We ran MACE-MPA-0+D3(BJ) (machine-learned potential) on PtS<sub>2</sub>Se<sub>2</sub>Sn (P3m1, #156) (uniaxial strain ∥ [1-100]: +1.2%) and found that its mean atomic volume is 22.3 Å^3/atom. We ran PET-OMat-S (machine-learned potential) on Co<sub>3</sub>Ni<sub>2</sub>Si<sub>10</sub> (Immm, #71) (uniaxial strain ∥ [100]: +1.2%) and found that its mean atomic volume is 13.0 Å^3/atom.